Calculated properties

crystal, space group, method, N(E) within ~0.2 eV of E_F [states/eV per atom], Fermi-surface average of v_F [10⁵ m/s], G_H [GPa], aggregate Young's modulus Y (VRH) [GPa], second-order elastic constant C11 [GPa], second-order elastic constant C12 [GPa]
ordered Hf0.5Zr0.5N, P4/mmm, GGA-PBEsol, 0.308, 10.11, 164.3, 411.6, 487.9, 225.9